[r2SCAN] Mn2FeCoNi8 (Fmmm) (remark: not the ground state): average distance from Fe to its 12 nearest neighbors = 2.492 angstrom
[r2SCAN] MnFePt4Ni4 (P2/m) (remark: not the ground state): average distance from Fe to its 12 nearest neighbors = 2.566 angstrom, average distance from Mn to its 12 nearest neighbors = 2.592 angstrom
[PBEsol] FeRuIr6 (Cmmm) (remark: not the ground state): average distance from Fe to its 12 nearest neighbors = 2.678 angstrom